{"formula": "Pt₂ZnGa", "sg": "P4/mmm, tetragonal", "xc": "r²SCAN", "bulk elastic modulus [GPa]": 201}
{"formula": "C₄H₁₂CuN₈", "sg": "P-1, triclinic", "xc": "r2SCAN+rVV10", "copper 3d occupation number per atom": 9.3, "occupied Cu 3d band center relative to the valence band maximum [eV]": -2.30, "carbon 2p occupation number per atom": 2.9, "occupied C 2p band center relative to the valence band maximum [eV]": -5.86, "nitrogen 2p occupation number per atom": 3.4, "occupied N 2p band center relative to the valence band maximum [eV]": -5.27}
{"formula": "C₁₅H₁₃BrCl₂N₂O₃", "sg": "P-1, triclinic", "xc": "r2SCAN+rVV10 shifted to the HSE06 gap", "589 nm refractive index along an indicatrix axis inclined at 30° to a": 1.56, "n(589 nm) at 32° from c": 1.97, "refractive index n for 589 nm light polarised nearly perpendicular to (010)": 2.03}
{"formula": "MgTaN₂", "sg": "I4₁/amd, tetragonal", "xc": "r²SCAN", "interband contribution to ε_2 at 0.5 eV": 13, "interband contribution to ε_2 at 0.75 eV": 3.0, "interband contribution to ε_2 at 1 eV": 1.8, "interband contribution to ε_2 at 1.25 eV": 1.6, "interband contribution to ε_2 at 1.5 eV": 1.5, "interband contribution to ε_2 at 2 eV": 0.82}
{"formula": "La3In7", "sg": "Cmmm", "xc": "r²SCAN", "atomic volume [A^3/atom]": 28}
{"formula": "BiBSe₃O₉", "sg": "P2₁/c, monoclinic", "xc": "r²SCAN", "average Bader volume of Bi [Å³]": 17.1, "average Bader volume of B [Å³]": 1.2, "average Bader volume of Se [Å³]": 14.5, "average Bader volume of O [Å³]": 14.2}
{"formula": "Y₅As₂O₁₀Cl", "sg": "C2/m, monoclinic", "xc": "r2SCAN shifted to the HSE06 gap", "n(589 nm) at 4° from c": 1.98, "b-axis refractive index at 589 nm": 2.05, "n(589 nm) nearly ⊥ bc": 2.06}
{"formula": "Ag2GaCrF8", "sg": "Cmmm", "xc": "r2SCAN+U", "main component V_zz of the EFG tensor at Cr [×10²¹ V/m²]": -6.70, "EFG asymmetry parameter η at the Cr site": 0.37, "magnitude of the Cr quadrupole coupling constant [MHz]": 24.3, "highest ν_NQR(Cr) [MHz]": 12.4}
{"formula": "Zr₆Ru₅Pt", "sg": "Immm, orthorhombic", "xc": "r²SCAN", "nearest-neighbour bond length d(Zr–Ru) [Å]": 2.81, "nearest-neighbour bond length d(Zr–Pt) [Å]": 2.85}
{"formula": "La4CoSn", "sg": "C2/m", "case": "119Sn Mössbauer spectrum", "xc": "r²SCAN", "isomeric shift of Sn referred to CaSnO₃ or SnO₂ [mm/s]": 1.82, "Sn quadrupole splitting [mm/s]": -0.33, "main component V_zz of the EFG tensor at Sn [×10²¹ V/m²]": 3.94, "EFG asymmetry parameter η at the Sn site": 0.26}
{"formula": "Ti2VNi12Al", "sg": "P-6m2", "xc": "r²SCAN", "magnitude of the V quadrupole coupling constant [MHz]": 1.76, "highest ν_NQR(V) [MHz]": 0.377, "main component V_zz of the EFG tensor at Al [×10²¹ V/m²]": 0.39, "EFG asymmetry parameter η at the Al site": 0.00, "magnitude of the Al quadrupole coupling constant [MHz]": 1.39, "highest ν_NQR(Al) [MHz]": 0.418}
{"formula": "YCuOSe", "sg": "P4/nmm, tetragonal", "xc": "r²SCAN", "electron DOS effective mass [m_e]": 0.29, "N_c at 300 K [cm⁻³]": 4e+18, "energy offset of the second conduction band from the first [eV]": 0.54, "hole mass [m_e]": 0.88, "density-of-states mass m_d* for holes [m_e]": 2.6, "hole effective density of states (Nv) at 300 K [cm⁻³]": 1.1e+20}